Simulation summary

Crystal, Symmetry, Case, Method, Remark, Result
the gas-phase protolysis Pt(MeCp)(CH3)3 + HCOOH → Pt(HCOO)(MeCp)(CH3)2 + CH4, -, -, transition-state theory with Eckart tunneling on ωB97M-V//ωB97X-D3(BJ), this method missed its lab check on rates, log₁₀[k_∞(100 °C)/(cm³ molec⁻¹ s⁻¹)] -35.9; log₁₀[k_∞(200 °C)/(cm³ molec⁻¹ s⁻¹)] -31.6; log₁₀[k_∞(300 °C)/(cm³ molec⁻¹ s⁻¹)] -28.7; log₁₀[k_∞(400 °C)/(cm³ molec⁻¹ s⁻¹)] -26.6
clean α-Al₂O₃(0001), -, "surface Al atom (bonded to 3 O, and to Br of the adsorbate; 0.4 Å above the adsorbate-free surface's top heavy atom; one of 3 alike) beside reacted SiBr4 (split into Br3Si (on Al and O) and Br (on Al)), adsorbed at a surface density of 0.73 × 10¹⁴ per cm²", PBEsol ΔSCF on r2SCAN+rVV10 geometries, "its lab check passed, but had no case like this; its calibration, in a metal, may not carry over; other products may be lower", binding energy E_b of the aluminum 2p3/2 level with respect to the vacuum level of the surface without adsorbates (calibrated to one measured line) 79.05 eV
bare a-InGaZnO₄, -, "surface O atom (bonded to H, Ga and In; 0.1 Å below the adsorbate-free surface's top heavy atom) beside reacted HF (split into F (on In and Zn) and H (on O)), adsorbed at a surface density of 0.86 × 10¹⁴ per cm²", PBEsol ΔSCF on r2SCAN+rVV10 geometries, "its lab check passed, but had no case like this; one small patch, and a learned potential made the glass; other products may be lower", binding energy E_b of the oxygen 1s level with respect to the vacuum level of the surface without adsorbates (calibrated to one measured line) 538.66 eV; O 1s binding energy shift relative to the substrate peak 2.58 eV
reaction LaFCl₂(g) + e⁻ → LaCl₂⁺(g) + F⁻(g) + e⁻, -, -, PBE0-D3(BJ)//ωB97X-D3(BJ), not checked against measurements, thermochemical reaction threshold ΔE(0 K) 9.34 eV
surface-bound AlH₂(hfacac) on Ru(0001), -, hfac: hexafluoroacetylacetonate, rev-vdW-DF2, "some starts fell apart, so it may be short-lived", closest Al(ads)–Ru(surf) contact 2.65 angstrom; closest H(ads)–Ru(surf) contact 1.66 angstrom; closest O(ads)–Ru(surf) contact 2.10 angstrom; closest C(ads)–Ru(surf) contact 2.18 angstrom; longest Al-H bond length in the adsorbate 2.00 angstrom; Al–O bond length in the adsorbate 1.86 angstrom
a-HfO₂ with an OH site density of 6.7 sites/nm², -, "reaction Hf(NMe2)4 → HfC8H24N4(H)* (in which the surface's O-H bond parts, with what it took from the surface in brackets; Hf(NMe2)4 = tetrakis(dimethylamido)hafnium) at a full inhibitor layer of methanethiol (bound by MeSH + OH* → CH3S* + H2O; 3.3 per nm²), 1.19 nm² supercell", optB88-vdW//r2SCAN+rVV10, not checked against measurements; one patch of a glass that a learned potential made, ΔE_rxn (separated reactants → adsorbed products) -1.87 eV
gaseous SiBrCl3, -, "N₂ bath gas at 100 Pa, reactant at 10 Pa", unimolecular rate theory on PBE0-D3(BJ), the same calculation in ωB97M-V missed its lab check on main-group rates, common logarithm of the upper bound to the total one-step unimolecular thermal decomposition rate in s⁻¹ at 100 °C -35.1; common logarithm of the upper bound to the total one-step unimolecular thermal decomposition rate in s⁻¹ at 200 °C -24.4; common logarithm of the upper bound to the total one-step unimolecular thermal decomposition rate in s⁻¹ at 300 °C -17.6; common logarithm of the upper bound to the total one-step unimolecular thermal decomposition rate in s⁻¹ at 400 °C -13.0
wurtzite AlN, P63mc, "As on Al's site, charge -2, As relaxed off the site, no free-carrier scattering, 1e20 defects/cm³, averaged over directions", HSE06 (partly with r2SCAN force constants) + T-matrix and Boltzmann transport, "the same calculation in r2SCAN missed its lab check on dopants that give free carriers; the defect's scattering is probably a little low; from a small supercell, whose images affect the defect strongly", relative decrease in lattice thermal conductivity κ_L at 300 K 73 %; extra thermal resistivity at T = 300 K 7.9 m K/kW